First-principles data

1. O atom in an interstitial site of the asymmetric 70° (10 -6 -4 1)/(8 -6 -2 -9) GB in hcp Ru, MLFF-screened site, rank 3 out of 137 counting from the most stable, areal solute concentration 0.99 atoms/nm²: DFT-r2SCAN (remark: not checked against measurements) segregation energy from its most stable site in bulk Ru (negative if bound) -2.45 eV